| Compound | Case | Functional | E_f [eV per atom] |
|---|---|---|---|
| Ge6Te5S | nanosheet | PBE | -0.05 |